First-principles data

Task: estimate the r2SCAN+U result for CoMn(PO4)2 [P21/m].
Answer: mean electron mass 2.70 electron masses

Task: estimate the r2SCAN result for AgPtScY [P4mm, tetragonal].
Answer: colour CIELAB (L*) 74, colour CIELAB (a*) 1, colour CIELAB (b*) 23 and colour CIELAB (C*) 23

Task: estimate the r2SCAN+U result for CuF<sub>3</sub>Li [Cc, monoclinic].
Answer: mean Bader basin volume (Li) 3.0 Å³, mean Bader basin volume (Cu) 8.9 Å³ and mean Bader basin volume (F) 13.3 Å³

Q: What does HSE06 give for SrCoTeO6 [C2]?
A: The theoretical least direct gap is 3.09 eV and the theoretical band gap with spin-orbit coupling is 3.08 eV.

Task: estimate the r2SCAN result for N<sub>3</sub>ScW [P2<sub>1</sub>/m, monoclinic].
Answer: elastic constant (C11) 276 GPa, elastic constant (C12) 71.9 GPa, elastic constant (C13) 29.7 GPa, elastic constant (C22) 257 GPa, elastic constant (C23) 64.8 GPa and elastic constant (C33) 167 GPa

Task: estimate the r2SCAN+rVV10 result for Ba<sub>4</sub>ClPSe<sub>2</sub> [P2/m, monoclinic].
Answer: mean Bader charge (Ba) 1.41 e, mean Bader charge (P) -1.90 e, mean Bader charge (Se) -1.44 e and mean Bader charge (Cl) -0.86 e

Q: What does HSE06 give for CuNi2(PO4)2 [P-1]?
A: The sizes of the largest moments within atomic spheres (Ni) is 1.72 μB and the sizes of the largest moments within atomic spheres (Cu) is 0.76 μB.

Task: estimate the r2SCAN+U result for SrMgCr(PO4)2 [P-1].
Answer: Neel temperature 9.8 K, mean field temperature 265 K, Curie Weiss temperature -261 K, magnon bandwidth 14 meV and fastest magnon speed 4.9 km/s

Task: estimate the r2SCAN result for InLa<sub>2</sub>Zn<sub>5</sub> [Cmcm, orthorhombic].
Answer: volume 21.7 Å³ per atom

Task: estimate the r2SCAN+rVV10 result for C40H26Br2 [C2].
Answer: nearest neighbours (C–H) 1.08 Å, nearest neighbours (C–C) 1.36 Å and nearest neighbours (C–Br) 1.90 Å

Task: estimate the r2SCAN+U+rVV10 result for BaBr<sub>4</sub>Mn [I4<sub>1</sub>/amd, tetragonal].
Answer: electron mass (in the ab plane) 1.7 m_e and electron mass (along c) 1.4 m_e

Q: What does r2SCAN+U+rVV10 give for BrI<sub>2</sub>V [C2/m, monoclinic]?
A: The mean electron mass is 2.90 electron masses.